First-principles data

- N2 Ta1 Ti1 in I41/amd, Ru substitutional on N, an ordered alloy: RPBE on r²SCAN geometries (remark: not checked against measurements) solution energy (against bulk Ru and N2) 6.24 eV
- gas-phase dissociation MoCp(NH2) → MoCp + NH2: ωB97M-V//ωB97X-D3(BJ) (remark: not checked against measurements) bond dissociation energy at 0 K 4.25 eV
- monoclinic HfO2 in P21/c, Mo on Hf's site, net spin 1 μB at charge +1 and 2 μB at charge 0: r2SCAN meta-GGA (remark: such barriers missed their lab check, and real ones can be far lower) classical capture barrier from the configuration-coordinate curves (electron capture at charge +1) 0.68 eV, Marcus capture barrier (electron capture at charge +1) 0.74 eV
- C1 Zr1 in Fm-3m, mode I cleavage on (111), with a stepped cut in a cell of 6.66 × 6.66 Å at 60°: r²SCAN+rVV10 on r²SCAN geometries (remark: not checked against measurements; may depend on the slab's thickness; r2SCAN probably overstates the clean faces' magnetism) relaxed work of separation (both faces together, for the lowest structure found in r2SCAN) 6.27 J/m²